Q: What does r²SCAN give for monoclinic Sr3Mg2Au4 (space group C2/m, monoclinic)?
A: The C11 is 53.2 GPa, the C12 is 48.8 GPa, the C13 is 32.1 GPa, the C22 is 74.3 GPa, the C23 is 37.5 GPa and the C33 is 73.2 GPa.

Task: estimate the r2SCAN+rVV10 shifted to the HSE06 gap result for monoclinic Au3F8 (space group P2_1/c, monoclinic).
Answer: direct absorption edge (α = 1 μm⁻¹) 3.01 eV, calculated absorption threshold measured from the band-gap energy 0.31 eV, direct absorption edge (α = 10 μm⁻¹) 3.59 eV, direct optical absorption coefficient α at λ = 589 nm 0.00 per μm and ideal PCE at 0.5 μm absorber thickness (direct transitions only) 3.4 %